Calculated properties

Formula & Space group & Case & Functional & Result & experimental value \\
\hline
cristobalite-type GeO$_2$ & P4$_1$2$_1$2, tetragonal & - & PBEsol & mean electron mass 0.43 electron masses & - \\
NiBe & Pm$\bar{3}$m, cubic & +1.6% biaxial strain parallel to (001) & PBEsol & density of states within about 0.2 eV of the Fermi level 0.444 states/eV per atom; mean Fermi velocity 4.921 10⁵ m/s; energy relative to the unstrained cell 2.344 meV/atom; mean in-plane stress, positive in tension 3.770 GPa & - \\
RbPb2PBr2 & P-6m2 & +2% biaxial strain in the (0001) plane, other dimensions held & PBE & theoretical smallest direct gap 0.190 eV & - \\
Al$_3$Ga$_2$InN$_6$ & P3m1, trigonal & -1% uniaxial deformation along [0001] & PBEsol & volume 11 Å³ per atom & - \\
zinc-blende GaN & - & +0.75% uniaxial deformation along [111] & GW (G0W0@LDA) & theoretical smallest direct gap 2.703 eV & unstrained GaN (zincblende, F-43m): band gap = 3.3 eV (0 K, direct) \\
ordered MgGe$_{0.5}$Si$_{0.5}$N$_2$ & Pc, monoclinic & +1.5% uniaxial deformation along [010] & PBE & volume 12 Å³ per atom & - \\
Al$_2$Co & P$\bar{3}$m1, trigonal & - & LDA & net moment 0.1 μB per atom & - \\
Ti$_5$CN$_4$ & R$\bar{3}$m, rhombohedral & - & PBE & density 5.257 g/cm³; mean distance to the nearest neighbour 2.126 Å; lattice constant a 3.016 Å; lattice constant c 36.98 Å; mean distance from the Ti site to its 6 nearest neighbours 2.133 Å & - \\